## SrY2InO in P4/mmm
r²SCAN results
ρ × λ (worst axis): 36.8 ×10⁻¹⁶ Ω m²

## Ca6MgZn2 in Immm
r²SCAN results
ρ × λ (worst axis): 24.3 ×10⁻¹⁶ Ω m²